Simulation summary

crystal & case & theory & remark & electric quadrupole coupling constant C_Q of the O-17 nucleus [MHz] \\
\hline
amorphous InGaZnO4 (cooled at 3 K/ps) & O atom (bonded to 3 In and 1 Zn at 1.89 to 2.29 Å), defect-free, quenched sample 7 & r2SCAN with semicore states & such values missed their lab check; a learned potential made the glass & 1.20 \\